Calculated properties

reaction HfCp2* → Hf(cyclo[CCHCHCHCH])(Cp)* + H* on Si-terminated HfSi(210) (axes b < c < a) / harmonic transition-state theory on r2SCAN+rVV10//rev-vdW-DF2 (remark: the same calculation in rev-vdW-DF2 missed its lab check on barriers) / log₁₀ of the forward rate constant k_f (s⁻¹) at 200 °C: 9.4 / log₁₀ of the forward rate constant k_f (s⁻¹) at 300 °C: 10.0 / log₁₀ of the forward rate constant k_f (s⁻¹) at 400 °C: 10.4 / log10 of the reverse rate coefficient in s⁻¹ per surface site at 300 °C, for unit coverages of the reacting species: 3.9
TiSi2O6 glass, one CO molecule, at one cell's bottleneck, in a ring of 3 Ti, 3 Si and 6 O atoms, centred 2.06 Å from the nearest atom of the undisturbed glass, closest contact C to O 2.52 Å / r2SCAN+rVV10 (remark: a learned potential made the glass) / site-to-site jump distance across the barrier: 7.2 Å / largest shift in position of a glass atom from before to after the hop: 0.3 Å / ΔE‡ for that one hop from the shallower to the deeper site (coarser settings): 0.95 eV / single-jump E_a from the more stable side (coarser settings): 1.23 eV
rhombohedral perovskite LaAlO3, lanthanum-site gold / r2SCAN with HSE06 band edges + a polaron self-interaction correction (remark: spin-orbit coupling matters here, and is left out; less sure for a partly filled d or f shell; r2SCAN misplaces the host's 4f levels; a lower state may be missing; the host's gap may be too narrow) / (+/0) level relative to the valence band maximum: 0.94 eV / donor ionization energy (+/0): 4.38 eV
FE Hf0.5Zr0.5O2(111) (Pca2_1) between (111)-oriented iridium plates with no voltage across them, 6 cation planes thick, ordered alloy, fcc Ir strained to fit the film, abrupt single-domain model, polarization counted from cubic fluorite, with 1/2 F added for each outermost cation at its top interface, at the top electrode / PBEsol on r2SCAN+rVV10 geometries (remark: the same calculation in r2SCAN+rVV10 missed its lab check; includes any change in the interface's bonding) / Φ_n(P away from electrode) − Φ_n(P toward electrode): -0.10 eV
Pt_3/m-HfO2(-111) with 2.3 terminal OH/nm² and 2.3 bridging OH/nm², minimum-energy configuration found, non-reacted with the surface / r2SCAN+rVV10 (remark: this method missed its lab check; rests on an intact structure that is metastable against reacting with the surface) / energy cost of splitting off one atom as an isolated adatom: 1.27 eV
a-In-Zn-O (cation ratio In:Zn = 2:1), O atom (bonded to 4 In at 2.11 to 2.28 Å) (the higher in coupling of 2 such), quenched, defect-free, sample ID 4 / HSE06 on r2SCAN geometries (remark: such values missed their lab check; a learned potential made the glass) / ¹⁷O QCC (C_Q): 2.08 MHz
gaseous Ge(CH2tBu)Cl3, name: trichloro(neopentyl)germane / binary-encounter-Bethe (BEB) theory on G0W0 levels//ωB97X-D3(BJ) (remark: this method missed its lab check) / maximum total EI cross section: 27.3 Å²
Mo3Si (Pm-3n), Cl trapped at a vacancy of Mo, Cl next to 6 Mo and 3 Si / r²SCAN / Bader charge on Cl: -0.80 e / volume of the Cl atom's Bader basin: 14.5 Å3
gaseous Zr(tBu)(OMe)3, name: (tert-butyl)trimethoxozirconium / G0W0@ωB97X-D3(BJ)//ωB97X-D3(BJ) (remark: not checked against measurements) / ionisation energy of occupied level 13, counted from the highest, degenerate levels grouped: 15.4 eV / ionisation energy of occupied level 14, counted from the highest, degenerate levels grouped: 17.3 eV / ionisation energy of occupied level 15, counted from the highest, degenerate levels grouped: 21.7 eV / ionisation energy of occupied level 16, counted from the highest, degenerate levels grouped: 21.8 eV / ionisation energy of occupied level 17, counted from the highest, degenerate levels grouped: 24.4 eV / ionisation energy of occupied level 18, counted from the highest, degenerate levels grouped: 29.8 eV
Si0.5Ge0.5(100)-p(2×2) (clean, asymmetric-dimer model), surface Ge atom (bonded to Si and 3 Ge, and to W of the adsorbate; 1.7 Å below the adsorbate-free surface's top heavy atom) beside reacted WF6 (split into F5W (on Ge and Si) and F (on Si)), 0.82 nm⁻² coverage / r2SCAN on r2SCAN+rVV10 geometries (remark: one random arrangement of the alloy; other products may be lower) / initial-state Bader charge of Ge (no core hole): -0.28 e
TiAlN2 (I41/amd), B migration by the interstitial mechanism, on the way B takes a site of N and pushes that atom out, in the fastest direction, within the (001) plane, under 1 bar each of B2H6 and H2, as if the solution stayed dilute and no compound formed / RPBE + harmonic transition-state theory on rescaled r2SCAN geometries and vibrations (remark: not checked against measurements) / log10 permeability in atoms/(m·s) at 100 °C: -52.2 / log10 permeability in atoms/(m·s) at 400 °C: -16.7 / log10 permeability in atoms/(m·s) at 800 °C: 0.1
clean AlN(10-10) surface, surface Al atom (bonded to 3 N, and to F of the adsorbate; 0.1 Å above the adsorbate-free surface's top heavy atom; one of 2 alike) beside reacted BF3 (split into BF2 (on Al and N) and F (on Al)), 1.08 nm⁻² coverage / r2SCAN+rVV10 (remark: other products may be lower) / shortest Al–N bond length: 1.87 Å / d_max(Al–N): 1.97 Å / bond length between surface Al and adsorbate F: 1.66 Å